Computed values

B3LYP-D4/C-PCM predicts that the second transition state in the aqueous cleavage of the In-O bond of InCl2(H2O)-OIn(OH)2(H2O) (a cluster model of In2O3) by H2O2 (keeping its O-O bond) (3 further explicit waters, etchant at 1 mol/L, a path on which the metal first binds the new group; at this point: H transfer) has an interatomic distance r(In-O) for the bond to the departing group of 2.175 Å and an absolute value of the imaginary frequency of 365 1/cm. LAK on r²SCAN geometries predicts that an In atom (bonded to 5 O at 2.09 to 2.20 Å) in amorphous multicomponent oxide with In, Ga and Zn cations in a mole ratio of 3:1:1 (undefected host, quenched structure no. 6) (remark: such values missed their lab check, which had only other elements; a learned potential made the glass) has a ¹¹⁵In NQCC (C_Q) of 298 MHz. ωB97M-V//ωB97X-D3(BJ) predicts that the gas-phase dissociative electron attachment e⁻ + GaMe3(thf) → GaMe2(thf)⁻ (as loosely held pieces) + CH3 (thf: tetrahydrofuran) (remark: not checked against measurements) has a minimum energy thermochemically required for the reaction at 0 K of 2.61 eV. RPBE gives an adsorbed Ti monomer on Rh(111) stretched biaxially by 1.5% (remark: not checked against measurements) an Ed (hopping, easiest direction) of 0.287 eV. DFT-PBEsol gives the solute Mo on the (111) surface of Ir in Fm-3m (unreconstructed, with the B step (close-packed, with a triangular microfacet), on the vicinal (332) surface with terraces 12.5 Å wide, one Mo per 8.1 Å of step, with Mo in place of a top-layer Ir atom at the step's foot) (remark: converged only to about 0.04 eV) a work-function shift Δφ with respect to the clean surface of 0.08 eV. r²SCAN ΔSCF on r²SCAN+rVV10 geometries predicts that a C atom (in CH3; bonded to 3 H, and to Ti of the surface; one of 2 alike) of the adsorbed product of the step AlMe2* → AlMe* + Me* (earlier: AlMe3 monomer dissociates at its bond to Me) on bare TiN (100) substrate (surface coverage 0.86 nm⁻²) (remark: not checked against measurements; the program warned about the relaxation's electronic state; the product may have lower forms) has a vacuum-referenced C 1s BE shift (adsorbate-free substrate's work function added) from the vapor-phase AlMe3 value for C with bonds to 3 H and Al of -3.87 eV, an initial-state part of the C 1s shift (relative to C bonded to 3 H and Al in gaseous AlMe3, after adding the adsorbate-free surface's work function) of -1.30 eV and a final-state (screening) part of the C 1s shift (relative to C bonded to 3 H and Al in gaseous AlMe3, after adding the adsorbate-free surface's work function) of -2.57 eV. r²SCAN on r²SCAN+rVV10 geometries gives an O atom (bonded to C and Al; accepting an H bond from O; one of 3 alike) of intact adsorbed Al(OiPr)3 on hydroxylated α-Al2O3(0001), with 15.3 bridging OH per nm² (coverage 0.73 per nm²) a ground-state q_Bader(O) of -1.39 e, an atoms-in-molecules (AIM) charge on O with the core vacancy present and its charge counted of -0.79 e, a screening electrons gained by the adsorbate with the core hole (Bader count, which overstates charge transfer) of 0.11 and a difference between the highest and lowest initial-state O 1s shifts of like atoms of 0.30 eV. r²SCAN with HSE06 band edges predicts that Cr on the C site in CN4Si2 in Aea2 (remark: this method missed its lab check) has a highest stable charge q of 2 e. DFT-r2SCAN predicts that an In atom (neighbours O at 2.05, 2.14, 2.15 and 2.22 Å; nearest metal Zn at 2.91 Å; 2.17 Å from the defect) with the most spin in its sphere at an O vacancy with one H 3.1 Å away (charge 0; as H on metal; the missing O was bonded to 3 In and 1 Zn; the metals nearest to the vacant site are In at 1.8 Å, In at 2.2 Å, In at 2.2 Å, In at 3.4 Å and In at 3.5 Å) in amorphous In-Zn oxide (In:Zn = 2:1) (remark: a learned potential made the glass; the structure isn't a minimum in HSE06; this form is never the stable one in HSE06) has a s-like net spin within the atom's PAW radius of 0.033 electrons, a p spin population ρp inside the atom's PAW sphere of 0.065 electrons and a d component of the site-projected spin magnetisation (PAW sphere) of 0.011 electrons. DFT-r2SCAN predicts that ZnTe (F-43m) with As on 1.56% of the Te sites (2.8×10²⁰ cm⁻³) (periodic array of neutral dopants, at the undoped r2SCAN+rVV10 lattice, no spin-orbit coupling) (remark: not checked against measurements) has an EF depth below EV (undoped host in the RBA, same hole density p) of 0.102 eV and a DOS at the Fermi level in the rigid-band approximation (undoped host, same hole density) of 4.2e+21 per eV per cm³. LAK on r²SCAN geometries gives a Zn atom (bonded to 4 O at 1.97 to 2.02 Å) in amorphous In-Zn mixed oxide with a molar In-to-Zn ratio of 1:1 (undefected host, quenched structure no. 6) (remark: such values missed their lab check; a learned potential made the glass) a ⁶⁷Zn quadrupole coupling constant (C_Q) of -8.7 MHz. r²SCAN+rVV10 predicts that a 3-atom Mg cluster on clean beta-phase Si3N4(0001) (most stable cluster geometry obtained, surface reaction not included) (remark: this method missed its lab check; the intact adatom is only metastable; the surface is metastable, as it has a lower form) has an energy per atom to break the cluster up completely into isolated adatoms on the surface of -0.18 eV and a detachment energy of one atom to an isolated adatom of -0.31 eV.